Computed values

## triclinic Ba3Si2B6O16(011) surface (space group #2), terminated by a half layer of Ba over B, from the bulk band edges
HSE06 results
ionization potential: 6.00 eV

## C, Ag migration by the interstitial mechanism, diamond-cubic, charge 0, unpaired electrons: 3
RPA+ on r2SCAN's orbitals results
remark: If the spin changes on the way, to 1 unpaired electrons, the barrier in r2SCAN could be as low as 4.51 eV; If the spin changes on the way, to 1 unpaired electrons, the barrier in HSE06 could be as low as 4.36 eV; The program warned of lost_moment
migration barrier (in all three dimensions): 5.85 eV

## Sr-hardystonite (Sr2ZnSi2O7), point defect Nd_Sr, in the growth that favours it most
r2SCAN with HSE06 band edges results
remark: further charges may be stable
formation energy with Fermi level at valence band top (charge +1): -3.30 eV
formation energy with Fermi level at valence band top (charge 0): 1.85 eV
formation energy with Fermi level at valence band top (charge -1): 8.23 eV

## In7GeIrO8 (space group F-43m), N on O's site, site 16e at 0.88 0.88 0.88, in the growth that favours it most
r2SCAN with HSE06 band edges results
formation energy with Fermi level at valence band top (charge -1): 2.59 eV

## monoclinic HfO2, nearest-neighbor In_Hf–In_Hf pair
r2SCAN results
binding energy (positive if they attract) (In_Hf(0) + In_Hf(0) → In_Hf–In_Hf(0)): 0.54 eV
binding energy (positive if they attract) (In_Hf(-1) + In_Hf(-1) → In_Hf–In_Hf(-2)): -0.16 eV

## orthorhombic Sr2NbO3N(110) surface (space group #63), terminated by a half layer of O over O, from the bulk band edges
r2SCAN results
electron affinity: 3.27 eV

## monoclinic As2O3(30-1) surface (space group #4), terminated by O over O and AsO
r2SCAN+rVV10 results
empty surface states below conduction bottom: 1.11 eV
tensile surface stress averaged over directions: -0.2 N/m

## tetragonal yttrium nickel silicide YNi2Si2(103) surface (space group #139), terminated by Ni over Si
r2SCAN results
tensile surface stress averaged over directions: 0.6 N/m